{"compound": "In4HgS3", "space_group": "P2/c, #13", "method": "r2SCAN meta-GGA", "cell volume per atom [Å³/atom]": 24}
{"compound": "Sc6CSb", "space_group": "R-3, #148", "method": "r2SCAN+SOC", "average DOS within approximately ±0.2 eV of the Fermi level [states/eV per atom]": 1.195}
{"compound": "LuNb2Al4", "space_group": "I4/mmm, #139", "method": "r2SCAN meta-GGA", "lattice parameter a [Å]": 6.826, "lattice parameter c [Å]": 5.451, "crystal density [g/cc]": 6.128, "⟨dNN⟩ [Å]": 2.719, "shortest Lu–X distance (X in the first shell) [Å]": 2.947, "maximum first-shell bond length around lutetium [Å]": 3.675}
{"compound": "TiCo5", "space_group": "Cm, #8", "system": "(010) plane strained biaxially by +0.75%", "method": "EAM (force field)", "total energy per atom referenced to zero strain [meV/atom]": 0.647, "half-trace of the in-plane stress tensor (compression negative) [GPa]": 1.203}
{"compound": "MgCu2SiTe3S", "space_group": "Pc, #7", "method": "GGA-PBEsol", "remark": "doubtful", "reciprocal of the direction-averaged inverse hole effective mass [m_e]": 0.384}
{"compound": "GaNi3", "space_group": "R-3m, #166", "method": "r2SCAN meta-GGA", "calculated band gap [eV]": 0.0, "experiment": "GaNi3 (Cu3Au type, Pm-3m): band gap 0 eV (a metal, no gap)"}
{"compound": "C20H10I8O4", "space_group": "P-1, #2", "method": "SevenNet-l3i5+D3(BJ) (machine-learned potential)", "cell volume per atom [Å³/atom]": 16}
{"compound": "In6WO12", "space_group": "R-3, #148", "system": "shear strain of +5.4% between the [1-100] and [0001] directions", "method": "mBJ", "remark": "doubtful: the k-points may have missed a band edge, or a crossing of bands", "electron effective mass m* [m_e]": 0.39}
{"compound": "TiMo2Cu", "space_group": "P4mm, #99", "method": "RPA@r2SCAN", "formation energy per atom [eV per atom]": 0.0}
{"compound": "AcMnTeO6", "space_group": "P312, #149", "method": "PBEsol+SOC", "largest local magnetic moment (spin contribution) [Bohr magnetons]": 3.596, "maximum absolute m_orb over all atomic sites [Bohr magnetons]": 0.019}
{"compound": "KCrTeO6", "space_group": "P312, #149", "system": "P = 5 GPa", "method": "GGA-PBEsol", "largest local magnetic moment (spin contribution) [Bohr magnetons]": 0.974}
{"compound": "NbRuCoAl", "space_group": "Pmmm, #47", "method": "BEEF-vdW", "orbital magnetic moment of the most magnetic element [Bohr magnetons]": 0.041}